At the diffusion Monte Carlo on cohesion (with LDA's fixed nodes) level, trigonal BaSr2MgSi2O8 (P-3m1, trigonal) shows a DMC cohesive energy of 6.03 eV atom⁻¹.
According to diffusion Monte Carlo on cohesion (with LDA's fixed nodes), triclinic Te2O3F2 (P-1, triclinic) has a DMC cohesive energy of 3.44 eV atom⁻¹.
At the diffusion Monte Carlo on cohesion (with LDA's fixed nodes) level, magnesium aluminium oxide spinel shows a DMC cohesive energy of 6.11 eV atom⁻¹. In experiments on MgAl2O4 (Fd-3m), the cohesive energy is 6.101 eV per atom.
At the diffusion Monte Carlo on cohesion (with LDA's fixed nodes) level, orthorhombic caesium tellurate (Pnma, orthorhombic) shows a DMC cohesive energy of 3.53 eV atom⁻¹.
According to diffusion Monte Carlo on cohesion (with LDA's fixed nodes), K2ZrSi3O9 (P63/m) has a DMC cohesive energy of 6.24 eV atom⁻¹.
At the diffusion Monte Carlo on cohesion (with LDA's fixed nodes) level, rhombohedral Cs2Ba2O3 (R-3m, rhombohedral) shows a DMC cohesive energy of 3.98 eV atom⁻¹.
At the diffusion Monte Carlo on cohesion (with LDA's fixed nodes) level, cubic potassium iodide (Fm-3m, cubic) shows a DMC cohesive energy of 2.88 eV atom⁻¹. Experimentally, it has a cohesive energy of 2.7 eV per atom.
According to diffusion Monte Carlo on cohesion (with LDA's fixed nodes), rhombohedral tristrontium aluminate (R-3, rhombohedral) has a DMC cohesive energy of 5.813 eV atom⁻¹.